Computed values

ZrPd₂NiGe₄ (Pm, no. 6) by r2SCAN meta-GGA (remark: doubtful: it relaxed to a cell whose proportions differ from the given one's by over 8%) => DOS near EF (about ±0.2 eV) 0.444 states/eV per atom
CrRuCl₆ (R3, no. 146) by DFT-LDA => magnetic moment per atom 0.3 μB/atom